We ran TASK on orthorhombic Ba2CdAsBi (Cmc21, #36) and found that its electron band mass is 0.20 m_0.
When the rhombohedral MgPb3S2Se2 (10-10) surface (R-3m, #166) (t_film = 3.6 Å) is calculated with PBEsol, the VBM depth below vacuum is 4.44 eV.
We ran HSE06 on the tetragonal CaRuIrSi2 (100) surface (I-4m2, #119) (t_film = 8.2 Å) and found that its N(E) within ~0.2 eV of E_F is 0.385 states/eV per atom.
We ran PBEsol on Hf substituting for Y in tetragonal YC2 (I4/mmm) (1 in 8) and found that its ΔE_sub is 0.85 eV.
When Si replacing Ga (site 3 of 3) in monoclinic In2Ga3Al2N7 (Cm, #8) (11.1% Si doping) is calculated with HSE06, the calculated width of the largest electronic gap close to E_F is 2.186 eV and the calculated E_LUMO − E_HOMO is 0.000 eV.
We ran r2SCAN on tetragonal TaPd (P4/nmm, #129) and found that its N(E) within ~0.2 eV of E_F is 0.508 states/eV per atom and its ⟨v_F⟩ is 5.080 10⁵ m/s.
We ran BEEF-vdW on the orthorhombic HfMoGe (001) surface (Pnma, #62) (t_film = 8.3 Å) and found that its work function Φ is 4.49 eV.
We ran PBEsol on the CsCl-type neptunium arsenide (110) surface (t_film = 9.7 Å) and found that its N(E) within ~0.2 eV of E_F is 2.708 states/eV per atom, its spin polarization near the Fermi level is 90.30 % and its highest spin magnetic moment among all atomic sites is 3.892 Bohr magnetons.